gaseous PFBr2, name: dibromofluorophosphine by ωB97M-V without VV10//ωB97X-D3(BJ) => molecular dipole moment 0.72 D, orientationally averaged static electronic polarizability 10.6 Å3
He–Sn pair (neutral atoms, isolated), positive sign corresponds to δ+ on Sn, lowest electronic state obtained by scalar-relativistic r2SCAN => dipole moment at a separation of 0.35 Å -0.50 D, dipole moment at a separation of 0.4 Å -0.55 D, dipole moment at a separation of 0.45 Å -0.66 D, dipole moment at a separation of 0.5 Å -0.85 D, dipole moment at a separation of 0.6 Å -1.48 D, dipole moment at a separation of 0.7 Å -2.18 D
Ba–Re pair (neutral atoms, isolated), positive sign corresponds to δ+ on Re, lowest electronic state obtained by scalar-relativistic r2SCAN => dipole moment at a separation of 0.4 Å -1.78 D, dipole moment at a separation of 0.45 Å -3.01 D, dipole moment at a separation of 0.5 Å -3.51 D, dipole moment at a separation of 0.6 Å -4.31 D, dipole moment at a separation of 0.7 Å -4.70 D, dipole moment at a separation of 0.8 Å -4.31 D
gaseous [In(NEtMe)]2 by PBE0-D3(BJ) => dipole moment μ 0.00 D, energy of the highest-lying occupied molecular orbital -4.91 eV, calculated ΔE_HOMO-LUMO 3.50 eV, ZPE 573.2 kJ/mol, S°_298 524 J/(mol K), wavenumber of the strongest IR-active mode in the harmonic approximation 2954 1/cm
gaseous Sc(N(CH3)2)Br2 by ωB97X-D3(BJ) => molecular dipole moment 3.68 D
an isolated pair of neutral Sn and Os atoms, lowest electronic state found, positive if the Os end is positive by scalar-relativistic r2SCAN => dipole moment at a separation of 0.4 Å 0.77 D, dipole moment at a separation of 0.45 Å 1.48 D, dipole moment at a separation of 0.5 Å 1.71 D, dipole moment at a separation of 0.6 Å -0.04 D, dipole moment at a separation of 0.7 Å -0.92 D, dipole moment at a separation of 0.8 Å -0.73 D
gaseous Ti(OH), name: hydroxotitanium by ωB97M-V without VV10//ωB97X-D3(BJ) (remark: a ground state's spin is unsure) => molecular dipole moment 1.31 D
gaseous Zr(C14H20OSi2)Br2 (C14H20OSi2 has SMILES C[Si](C)(O[Si](C)(C)[c-]1cccc1)[c-]1cccc1), from the crystal with space group P21/c, 4 formula units per primitive cell by rev-vdW-DF2 => molecular dipole moment 4.19 D, mean bond length ⟨d(Zr–Br)⟩ 2.597 Å, mean bond length ⟨d(Zr–C)⟩ 2.533 Å
Ga–Bi pair (neutral atoms, isolated), positive sign corresponds to δ+ on Bi, lowest electronic state obtained by scalar-relativistic r2SCAN => dipole moment at a separation of 2.4 Å -0.73 D
Sc–Pt pair (neutral atoms, isolated), positive sign corresponds to δ+ on Pt, lowest electronic state obtained by scalar-relativistic r2SCAN => dipole moment at a separation of 0.3 Å -0.05 D, dipole moment at a separation of 0.35 Å 0.37 D, dipole moment at a separation of 0.4 Å 0.85 D, dipole moment at a separation of 0.45 Å -2.31 D, dipole moment at a separation of 0.5 Å -1.99 D, dipole moment at a separation of 0.6 Å -1.67 D
F–Xe pair (neutral atoms, isolated), positive sign corresponds to δ+ on Xe, lowest electronic state obtained by scalar-relativistic r2SCAN => dipole moment at a separation of 0.2 Å 3.70 D, dipole moment at a separation of 0.25 Å 2.85 D, dipole moment at a separation of 0.3 Å 3.90 D, dipole moment at a separation of 0.35 Å 2.27 D, dipole moment at a separation of 0.4 Å -1.16 D, dipole moment at a separation of 0.45 Å -0.25 D
gaseous Pt(HCOO)(CH3)(cod), cod: 1,5-cyclooctadiene by ωB97X-D3(BJ) => molecular dipole moment 5.87 D
an isolated pair of neutral Na and Sb atoms, lowest electronic state found, positive if the Sb end is positive by scalar-relativistic r2SCAN => dipole moment at a separation of 1.1 Å -3.97 D, dipole moment at a separation of 1.2 Å -4.27 D, dipole moment at a separation of 1.3 Å -4.49 D, dipole moment at a separation of 1.4 Å -4.64 D, dipole moment at a separation of 1.5 Å -4.75 D, dipole moment at a separation of 1.6 Å -3.59 D
C–In pair (neutral atoms, isolated), positive sign corresponds to δ+ on In, lowest electronic state obtained by scalar-relativistic r2SCAN => dipole moment at a separation of 0.45 Å -2.81 D, dipole moment at a separation of 0.5 Å -2.27 D, dipole moment at a separation of 0.6 Å -1.62 D, dipole moment at a separation of 0.7 Å -1.34 D, dipole moment at a separation of 0.8 Å -0.92 D, dipole moment at a separation of 0.9 Å -0.36 D
gaseous RhO, name: rhodium monoxide by ωB97M-V without VV10//ωB97X-D3(BJ) => molecular dipole moment 4.22 D
gaseous Si(NMe2)3, name: tris(dimethylamido)silicon by ωB97M-V without VV10//ωB97X-D3(BJ) => molecular dipole moment 0.96 D